## trigonal cadmium diiodide (P-3m1), iodine-site tellurium (Te$_{I}$) (site 2 of 5), 1 out of 30
r2SCAN+D3(BJ) results
total magnetic moment per cell: 1 μ_B
highest spin magnetic moment among all atomic sites: 0.489 μ_B